1. Zr3NbCu2 (space group P4/mmm), (101) surface, 9.3 Å film: rMS-RPBEl density of states within about 0.2 eV of the Fermi level 1.197 states/eV per atom
2. ordered RhAs0.5Sb0.5 (space group P21/c), (001) surface plane, 5.8 Å thick layer: EV93 density of states within about 0.2 eV of the Fermi level 0.717 states/eV per atom
3. NbTi2C3 (space group P-3m1), (10-10) surface, 13.3 Å film: LDA density of states within about 0.2 eV of the Fermi level 0.263 states/eV per atom
4. Ti5Se4 (space group I4/m): HSE06 density of states within about 0.2 eV of the Fermi level 0.542 states/eV per atom
5. Fe2Pd6Ag (space group C2/m): r2SCAN density of states within about 0.2 eV of the Fermi level 0.554 states/eV per atom, spin polarisation near the Fermi level -51.81 %, largest spin moment on one atom 3.442 μB
6. La2Rh2Zn, (001) film, around 12 Å in thickness, indices relative to the ordered structure's axes, outermost Rh exchanged for Pt: optPBE-vdW density of states within about 0.2 eV of the Fermi level 0.766 states/eV per atom
7. La2NiCuO6, (11-20) film, thickness: approx. 11 Å: LDA density of states within about 0.2 eV of the Fermi level 0.351 states/eV per atom
8. La2ScTe2S2 (space group I4/mmm), (100) surface, 11.9 Å film: PBEsol (remark: doubtful) density of states within about 0.2 eV of the Fermi level 0.464 states/eV per atom
9. YTiNbIr2 (space group I-4m2): r2SCAN density of states within about 0.2 eV of the Fermi level 0.649 states/eV per atom
10. TiNi3Zn2 (space group P4/mmm), (110) surface plane, 7.7 Å thick layer: LDA density of states within about 0.2 eV of the Fermi level 0.681 states/eV per atom
11. MnRh5In4 (space group P4/mmm), (110) surface plane, 6.7 Å thick layer: PBEsol density of states within about 0.2 eV of the Fermi level 0.729 states/eV per atom, spin polarisation near the Fermi level 17.07 %, largest spin moment on one atom 3.805 μB
12. LaIrCoO6 (space group P312): r2SCAN+rVV10 density of states within about 0.2 eV of the Fermi level 0.152 states/eV per atom, spin polarisation near the Fermi level 0.27 %, largest spin moment on one atom 1.140 μB
13. Ta4Rh (space group I4/m), (110) surface, 5.0 Å film: r2SCAN+D3(BJ)-ATM density of states within about 0.2 eV of the Fermi level 1.435 states/eV per atom
14. Nb2MoSe6 (space group C2/m): rev-vdW-DF2 (remark: doubtful: the k-mesh, or the interpolation on it, may be too coarse) density of states within about 0.2 eV of the Fermi level 0.321 states/eV per atom
15. NiAl2 (space group I4/mmm): HSE03 density of states within about 0.2 eV of the Fermi level 0.327 states/eV per atom
16. WNiAl (space group Cmmm), (010) surface plane, 14.7 Å thick layer: SOGGA density of states within about 0.2 eV of the Fermi level 0.927 states/eV per atom